Simulation summary

Calculations on Al on Hf's site in HfZrO4 (Pc) (polar orthorhombic phase, Hf and Zr in alternate (001) planes, charge 0, spin 1/2, about C1 symmetry, nucleus: Zr with 7 O at 2.01 to 2.40 Å, 2.4 Å from the atom with the most spin) with PBEsol on HSE06 geometries (remark: a lower, rearranged state exists; the isotropic part is numerically unsure by about 3 MHz; the isotropic part lacks core polarization) yield a ⁹¹Zr Fermi contact term A_iso of 3.68 MHz.

With HSE06, we obtain for a H interstitial (Hᵢ) in monoclinic zirconia (charge 0, spin 1/2, about C1 symmetry, nucleus: Zr with 7 O at 2.13 to 2.26 Å and 1 H at 2.36 Å, with the most spin) (remark: hardly checked against measurements for such a metal; this charge is never the stable one; much of the isotropic part may be the PAW potential's error; the isotropic part is numerically unsure by about 3 MHz; the orbital term is left out, and may be large; the isotropic part lacks core polarization) a ⁹¹Zr Fermi contact term A_iso of 61.4 MHz.